Computed values

* Si7C [C2/m, No. 12]: r2SCAN density of states within about 0.4 eV of the Fermi level 0.062 states/eV per atom